{"compound": "Li₂SnGeS₄", "space_group": "I4̄2m, #121", "method": "r²SCAN", "magnetic moment [μB/atom]": 0.00}